MACE-MPA-0 (machine-learned potential) gives a free-standing 2D crystal of HfWTe$_4$ (biaxial in-plane strain ε = +1.5%) a lowest zone-centre optic mode frequency (negative when imaginary) of 51.85 cm-1.
r2SCAN predicts that Al$_2$Th$_3$ (P4/mbm) (+3% (001) biaxial strain, out-of-plane dimension fixed) has a lowest zone-centre optic mode frequency (negative when imaginary) of 40.96 cm-1.